Simulation summary

Q: What does PET-OMat-S (machine-learned potential) give for VWO₄ [#30]?
A: The cell volume per atom is 11.4 Å³ per atom.